With LDA, we obtain for cubic Sc3Al in #221 (constrained to the Sc3Sn lattice) an elastic stiffness coefficient c44 of 48.78 GPa, an isotropic Poisson ratio (VRH) of 0.217, an aggregate compressional wave velocity V_P of 5.989 km/s, a v_t (polycrystal) of 3.602 km/s and a Debye characteristic temperature from elastic data of 429.0 K.
Calculations on W2Co3Al3 in P4mm with EAM (force field) (remark: doubtful: it relaxed to a cell whose proportions differ from the given one's by over 8%) yield an elastic stiffness coefficient c44 of 65.62 GPa, an isotropic Poisson ratio (VRH) of 0.346, an aggregate compressional wave velocity V_P of 4.785 km/s, a v_t (polycrystal) of 2.320 km/s and a Debye characteristic temperature from elastic data of 316.9 K.
With MACE-MPA-0+D3(BJ) (machine-learned potential), we obtain for Ga2SiSe in I-42d an elastic stiffness coefficient c44 of 28.25 GPa, an isotropic Poisson ratio (VRH) of 0.328, an aggregate compressional wave velocity V_P of 4.583 km/s, a v_t (polycrystal) of 2.320 km/s and a Debye characteristic temperature from elastic data of 273.3 K.
With SevenNet-0 (machine-learned potential), we obtain for trigonal CsZnInCl6 in #149 an elastic stiffness coefficient c44 of 5.50 GPa, an isotropic Poisson ratio (VRH) of 0.341, an aggregate compressional wave velocity V_P of 2.921 km/s, a v_t (polycrystal) of 1.436 km/s and a Debye characteristic temperature from elastic data of 150.3 K.
With MACE-MPA-0 (machine-learned potential), we obtain for rhombohedral Ti2Ni5 in #166 an elastic stiffness coefficient c44 of 39.50 GPa, an isotropic Poisson ratio (VRH) of 0.382, an aggregate compressional wave velocity V_P of 5.435 km/s, a v_t (polycrystal) of 2.372 km/s and a Debye characteristic temperature from elastic data of 345.7 K.
With GGA-PBEsol, we obtain for cubic HfFe4Zr in #216 (constrained to the HfFe4Pd lattice) an elastic stiffness coefficient c44 of 94.53 GPa, a largest local magnetic moment (spin contribution) of 1.546 μ_B, an isotropic Poisson ratio (VRH) of 0.322, an aggregate compressional wave velocity V_P of 5.301 km/s, a v_t (polycrystal) of 2.718 km/s and a Debye characteristic temperature from elastic data of 387.1 K.
Calculations on rhombohedral platinum (Pt) in #166 with PET-OMat-S (machine-learned potential) yield an elastic stiffness coefficient c44 of 26.59 GPa, an isotropic Poisson ratio (VRH) of 0.425, an aggregate compressional wave velocity V_P of 3.796 km/s, a v_t (polycrystal) of 1.372 km/s and a Debye characteristic temperature from elastic data of 185.4 K. Experimentally, Pt (Fm-3m) has a Poisson's ratio of 0.39 (298 K, annealed) and a transverse speed of sound of 1.73 km/s (293 K). Experimentally, Pt (phase not stated) has a longitudinal speed of sound of 3.96 km/s (plate (bulk) velocity) and a Debye temperature of 240 K (mostly from low-temperature calorimetry).
Calculations on MnFe3 in P63/mmc with PET-OMat-S (machine-learned potential) yield an elastic stiffness coefficient c44 of 125.1 GPa, an isotropic Poisson ratio (VRH) of 0.182, an aggregate compressional wave velocity V_P of 6.348 km/s, a v_t (polycrystal) of 3.956 km/s and a Debye characteristic temperature from elastic data of 598.3 K.
With MACE-MPA-0 (machine-learned potential), we obtain for rhombohedral V4Nb in #166 an elastic stiffness coefficient c44 of 44.65 GPa, an isotropic Poisson ratio (VRH) of 0.441, an aggregate compressional wave velocity V_P of 5.206 km/s, a v_t (polycrystal) of 1.698 km/s and a Debye characteristic temperature from elastic data of 236.5 K.
With r²SCAN, we obtain for cubic niobium carbide an elastic stiffness coefficient c44 of 176.6 GPa, an isotropic Poisson ratio (VRH) of 0.228, an aggregate compressional wave velocity V_P of 8.781 km/s, a v_t (polycrystal) of 5.213 km/s and a Debye characteristic temperature from elastic data of 762.5 K. When it is measured, the C44 is 150 GPa (rock salt, single crystal), the Poisson's ratio is 0.21 (fcc) and the Debye temperature is 761 K (calorimetric, per gram-atom of alloy, low-temperature heat capacity).
With SevenNet-l3i5 (machine-learned potential), we obtain for Pt4Rh in I4/m an elastic stiffness coefficient c44 of 87.20 GPa, an isotropic Poisson ratio (VRH) of 0.379, an aggregate compressional wave velocity V_P of 4.115 km/s, a v_t (polycrystal) of 1.818 km/s and a Debye characteristic temperature from elastic data of 245.5 K.
Calculations on tetragonal Fe3Co4Si in #139 with PET-OMat-S (machine-learned potential) yield an elastic stiffness coefficient c44 of 131.6 GPa, an isotropic Poisson ratio (VRH) of 0.306, an aggregate compressional wave velocity V_P of 6.025 km/s, a v_t (polycrystal) of 3.186 km/s and a Debye characteristic temperature from elastic data of 472.4 K.
With MACE-MPA-0 (machine-learned potential), we obtain for tetragonal SrAuCdGe2 in #119 an elastic stiffness coefficient c44 of 23.61 GPa, an isotropic Poisson ratio (VRH) of 0.325, an aggregate compressional wave velocity V_P of 3.384 km/s, a v_t (polycrystal) of 1.722 km/s and a Debye characteristic temperature from elastic data of 202.6 K.
With PET-OMat-S (machine-learned potential), we obtain for trigonal Ta10Si6C in #162 an elastic stiffness coefficient c44 of 113.1 GPa, an isotropic Poisson ratio (VRH) of 0.266, an aggregate compressional wave velocity V_P of 5.361 km/s, a v_t (polycrystal) of 3.029 km/s and a Debye characteristic temperature from elastic data of 403.9 K.
Calculations on hexagonal Zr3MnAl3Si2 in #189 with SevenNet-l3i5 (machine-learned potential) yield an elastic stiffness coefficient c44 of 69.21 GPa, an isotropic Poisson ratio (VRH) of 0.323, an aggregate compressional wave velocity V_P of 6.071 km/s, a v_t (polycrystal) of 3.108 km/s and a Debye characteristic temperature from elastic data of 404.2 K.
With MACE-MPA-0 (machine-learned potential), we obtain for WC-type vanadium carbide an elastic stiffness coefficient c44 of 76.20 GPa, an isotropic Poisson ratio (VRH) of 0.332, an aggregate compressional wave velocity V_P of 9.111 km/s, a v_t (polycrystal) of 4.573 km/s and a Debye characteristic temperature from elastic data of 722.5 K. Experimentally, VC (Fm-3m) has a Poisson's ratio of 0.22 (298 K).